Calculated properties

Q: What does harmonic transition-state theory on rev-vdW-DF2 give for the reaction Mo((CH3)3CN)2(N(CH3)2)2* → Mo(CH3C(CH2)(CH3)N)((CH3)3CN)(N(CH3)2)2* + H* on Mo(110) precovered with 1.1 (CH3)3CN per nm² (cell cross-section 1.75 nm^2) (remark: this method missed its lab check on clean surfaces' barriers; may be too fast, as any rise to the separated fragments isn't counted)?
A: The log10 of the reaction probability per collision from the gas (300 °C, if the layer doesn't block it) is 0.0.

Q: What does harmonic transition-state theory on RPBE//rev-vdW-DF2 give for the formation of CHOH* and O* from HCOOH* on the Ru(0001) slab with EtCp preadsorbed at a surface density of 1.3 nm⁻² (cell cross-section 1.59 nm^2) (remark: any barrier to entering the layer is left out)?
A: The log10 of the reaction probability per collision from the gas (300 °C, if the layer doesn't block it) is -12.5.

Task: estimate the harmonic transition-state theory on optB88-vdW//rev-vdW-DF2 result for splitting of Rh(CH2CHCH2)3* into Rh(CH2CHCH2)2* and CH2CHCH2* on the (111) face of rhodium with preadsorbed hydrogen at 12.7 × 10¹⁴ cm⁻² (cell cross-section 1.57 nm^2) (remark: the same calculation in rev-vdW-DF2 missed its lab check on clean surfaces' barriers; any barrier to entering the layer is left out; DFT didn't follow the whole path; may be too fast, as any rise to the separated fragments isn't counted).
Answer: log10 of the reaction probability per collision from the gas (300 °C, if the layer doesn't block it) 0.0

Task: estimate the harmonic transition-state theory on r²SCAN+rVV10//rev-vdW-DF2 result for the reaction Ir(EtCp)(cod)* → Ir(cyclo[CCH2CH2CHCHCH2CH2CH])(EtCp)* + H* on Ir(111) precovered with 3.7 NH per nm² (1.61 nm² cell, cod: 1,5-cyclooctadiene) (remark: the same calculation in rev-vdW-DF2 missed its lab check on clean surfaces' barriers; the search may have missed a lower arrangement of the layer; any barrier to entering the layer is left out; may be too fast, as any rise to the separated fragments isn't counted).
Answer: log10 of the reaction probability per collision from the gas (300 °C, if the layer doesn't block it) 0.0